HSE06 run on AlN, Ga_Al-V_N pair, charge -2, spin 1/2, about Cs symmetry, nucleus: Ga with 3 N at 2.03 to 2.06 Å, part of the defect, 2.75 Å from the atom with the most spin finished: ⁶⁹Ga quadrupolar coupling constant C_Q = -33.7 MHz, EFG asymmetry parameter η = 0.02, Voronoi atomic spin population ρ = 0.053 electrons, s-projected spin magnetization within the atom's PAW sphere = -0.003 electrons, p-orbital spin population in the atom's PAW sphere = 0.008 electrons, d-orbital spin population in the atom's PAW sphere = 0.008 electrons
ωB97X-D3(BJ) run on HfHCl3 + SiH4 → HfH2Cl2 + SiH3Cl ligand-exchange transition state in the gas phase, S = 0 pathway finished: imaginary frequency magnitude = 214 cm⁻¹, internuclear distance R(Hf–Si) of the additional bond between the two reactant fragments = 2.78 angstrom, Mayer bond index of the additional Hf–Si bond joining the two reactants = 0.35, internuclear distance R(Hf–H) of the additional bond between the two reactant fragments = 2.24 angstrom, Mayer bond index of the additional Hf–H bond joining the two reactants = 0.18, overall charge on the first reactant's atoms by Hirshfeld (stockholder) partitioning = -0.06 e
ωB97X-D3(BJ) run on gaseous VH(OEt)3, name: triethoxohydridovanadium finished: V Hirshfeld charge = 0.49 e, charge from Hirshfeld population analysis on the lone H bound to the central V = -0.13 e, least positive Hirshfeld charge on one ethoxo ligand = -0.16 e, most positive Hirshfeld charge on one ethoxo ligand = -0.11 e, Hirshfeld N_α − N_β for the V atom = 0.95, unpaired spin population on the terminal H of the central V from Hirshfeld analysis = 0.00
RPBE at r2SCAN's lattice run on A-La2O3, Al_La-V_O pair, charge -1, at a 4-fold site of O, C1 but nearly Cs symmetry, local vibrational mode: the 2nd highest of 2, mainly a stretch of O-Al (remark: its lab check passed, but had no case like this; may lie within the host's longitudinal optical band) finished: harmonic wavenumber = 548 cm⁻¹
r2SCAN run on AlSb in F-43m, cubic, Te substituting for Sb at the Sb core of a 30° Shockley partial, Burgers vector 1/6⟨112⟩, line along ⟨110⟩, glide plane (111), core structure: glide set, with its core atoms paired along the line, one defect per 17.5 Å of line finished: nearest-neighbour distance of Te in the bulk, charge state +1 = 2.77 angstrom, q_Löwdin(Te), bulk, defect charge +1 = 0.12 e
r2SCAN ΔSCF run on amorphous InGaO_x (In/Ga = 3/1), hydroxyl's O at interstitial H (charge -1; with two electrons trapped on metals) (remark: a learned potential made the glass; most sites may ionize in a larger cell; some sites aren't minima in HSE06; some sites include a lasting rearrangement of the glass; most sites are probably less stable than at charge +1) finished: O 1s binding energy shift scatter (1σ, 32 sites) = 0.45 eV
PBEsol ΔSCF on r2SCAN+rVV10 geometries run on (101)-oriented α-cristobalite SiO2 with a single-silanol surface concentration of 4.9 × 10¹⁴ cm⁻², O atom (in CH5O3Si; bonded to 2 O) of the adsorbed product of the step O-SiH2Me* + O3 → O-SiHMe(OOOH)* (earlier: SiH3Me binds at O-H and loses H as H2), θ = 0.61 nm⁻² (remark: not checked against measurements; the product may have lower forms; less sure, as electrons probably drifted into a level that the hole pulls down) finished: ΔBE O 1s (ref. O bonded to 2 O in gas-phase O3) = -6.43 eV
r2SCAN+rVV10 run on antipolar orthorhombic Pbca ZrO2 with a tin cation fraction of 6.25%, epitaxially strained to the (111) plane of the polar phase at +2% biaxial strain, in its own lowest-energy orientation, single Zr30Sn2O64 SQS finished: volume per cation site = 34.49 Å³, σ_in-plane, mean (+ tensile, − compressive) = 8.2 GPa